crystal & space group & theory & remark & result \\
\hline
InAl₄P₅ & I4̄m2, tetragonal & DFT (r2SCAN) & - & hole eff. mass (directional harmonic avg.) 0.361 mₑ \\
BeHgS2 & Pmc21 & SCAN+rVV10 & - & hole eff. mass (directional harmonic avg.) 0.492 mₑ \\
GeSi₄C₄Sn & I4̄, tetragonal & optB88-vdW & doubtful & hole eff. mass (directional harmonic avg.) 0.671 mₑ \\
Hf₂SnS₄Se₂ & Cm, monoclinic & HSE06+D3(BJ) & - & hole eff. mass (directional harmonic avg.) 0.559 mₑ; alloy formation enthalpy from the Cm parent compounds Sn₃S₄Se₂ and Hf₃S₄Se₂ 44.87 meV atom⁻¹ \\
Ba₆S₅Te & C2/m, monoclinic & DFT (PBEsol) & - & hole eff. mass (directional harmonic avg.) 0.558 mₑ; Hill-averaged shear modulus GH 23.95 GPa; Young's modulus (Voigt–Reuss–Hill average) 60.57 GPa; Poisson's ratio νH in the Hill approximation 0.264; longitudinal wave speed cL in a polycrystal 4.025 km s⁻¹ \\
AgZnVS₃O & P1, triclinic & DFT (r2SCAN) & - & hole eff. mass (directional harmonic avg.) 0.888 mₑ; Hill-averaged shear modulus GH 14.36 GPa; Young's modulus (Voigt–Reuss–Hill average) 36.79 GPa; frequency of the highest optical mode at Γ in the computed cell 818.7 cm-1; alloy formation enthalpy from the I4̄ parent compounds AgZnVO₄ and AgZnVS₄ 0.450 meV atom⁻¹; Poisson's ratio νH in the Hill approximation 0.281 \\
HgSiAsH & P3m1, trigonal & rev-vdW-DF2 & doubtful & hole eff. mass (directional harmonic avg.) 0.253 mₑ \\
InSeS & P2₁/c, monoclinic & DFT-LDA & - & hole eff. mass (directional harmonic avg.) 0.725 mₑ \\
WMo₂STe₃Se₂ & Cm, monoclinic & r²SCAN+rVV10+SOC & - & hole eff. mass (directional harmonic avg.) 1.171 mₑ \\
Ba₃SeO₆ & R3̄, rhombohedral & mTASK & doubtful & hole eff. mass (directional harmonic avg.) 2.941 mₑ \\
Zn₃PI₃ & Pm, monoclinic & DFT (PBEsol) & doubtful: two programs disagree under PBEsol & hole eff. mass (directional harmonic avg.) 0.701 mₑ \\
ZnTl₂Cl₂ & I4/mmm, tetragonal & mBJ & doubtful & hole eff. mass (directional harmonic avg.) 1.051 mₑ \\
Cs₄CuBr₃ & Cmmm, orthorhombic & vdW-DF2 & doubtful & hole eff. mass (directional harmonic avg.) 2.897 mₑ \\
Cs2HgSnSe4 & I-4 & DFT (PBEsol) & - & hole eff. mass (directional harmonic avg.) 0.632 mₑ; C11 41.14 GPa; C12 23.94 GPa; C13 12.78 GPa; C33 19.21 GPa \\
MgHgS2 & I-42d & mTASK & - & hole eff. mass (directional harmonic avg.) 0.840 mₑ \\
CdHgBe₂Te₄ & P3m1, trigonal & DFT (r2SCAN) & - & hole eff. mass (directional harmonic avg.) 0.251 mₑ \\